formula & system & theory & remark & result \\
\hline
α-quartz SiO2(10-10) with 7.6 vicinal silanols per nm², after adsorbing 6.1 HCl per nm² & 1.31 nm² cell & r2SCAN+rVV10 & - & mean net atomic charge (Bader) before modification, surface O that gains 1 added H neighbors -1.46 e; avg. Bader partial charge, surface O carrying 1 added H, after modification -1.45 e \\
Cl/4H-SiC(11-20) at 18.6 Cl per nm², starting from the bare surface & 1.07 nm² cell & r2SCAN+rVV10 & a rebuilt layer, which a real surface needn't reach & mean net atomic charge (Bader) before modification, surface Si that gains 1 added Cl neighbors 2.85 e; avg. Bader partial charge, surface Si carrying 1 added Cl, after modification 2.90 e; dbb(Si–C), mean over intact back bonds, before modification, surface Si bonded to 1 added Cl 1.858 Å; ⟨d(Si–C)⟩ of the intact back bonds after modification for surface Si bonded to 1 of the added Cl atoms 1.858 Å \\
Si0.5Ge0.5(100) p(2×2) buckled-dimer surface with 8.2 Cl atoms nm⁻² adsorbed on the initially clean surface & 1.23 nm² cell & r2SCAN+rVV10 & a rebuilt layer, which a real surface needn't reach; one random arrangement of the alloy & mean net atomic charge (Bader) before modification, surface Si that gains 1 added Cl neighbors 0.06 e; avg. Bader partial charge, surface Si carrying 1 added Cl, after modification 0.78 e; pre-modification mean length of intact back-bonds to Ge and Si at surface Si sites that receive 1 added Cl 2.370 Å; average length of intact back bonds to Ge and Si after modification, for surface Si bonded to 1 added Cl 2.404 Å \\